First-principles data

Q: What does SevenNet-0 (machine-learned potential) give for Mo3Ga3B [Imm2] (remark: doubtful: it relaxed to a cell whose proportions differ from the given one's by over 8%)?
A: The volume is 14.1 Å³/atom.